GaPSe2S2 (C2)
functional: r2SCAN+rVV10
E_nonpolar − E_polar: 460 meV per atom

Y3CuSiS7 (P63)
functional: r²SCAN
E_nonpolar − E_polar: 326 meV per atom

Cd5TeSe4 (P3m1)
functional: r2SCAN+rVV10
E_nonpolar − E_polar: 99.0 meV per atom

WMoS4 (Cmm2)
functional: r2SCAN+rVV10
E_nonpolar − E_polar: 825 meV per atom

Ag2GeTe2S (Cmc21)
functional: r2SCAN+rVV10
E_nonpolar − E_polar: 51.9 meV per atom

Zn2TeSe (P3m1)
functional: r2SCAN+rVV10
E_nonpolar − E_polar: 224 meV per atom

RuPS (P21)
functional: r²SCAN
E_nonpolar − E_polar: 482 meV per atom

3R-MoTe2 (R3m)
functional: r2SCAN+rVV10
E_nonpolar − E_polar: 169 meV per atom

Sr2MgBiSb (Cmc21)
functional: r2SCAN+rVV10
E_nonpolar − E_polar: 53.5 meV per atom

RhTaO4 (I41md)
functional: r²SCAN
E_nonpolar − E_polar: 585 meV per atom

Sm(HCO2)3 (R3m)
functional: r²SCAN
E_nonpolar − E_polar: 1075 meV per atom

Ag2TeS3 (Cc)
functional: r²SCAN
E_nonpolar − E_polar: 69.0 meV per atom

Ba2YInTe5 (Cmc21)
functional: r2SCAN+rVV10
E_nonpolar − E_polar: 141 meV per atom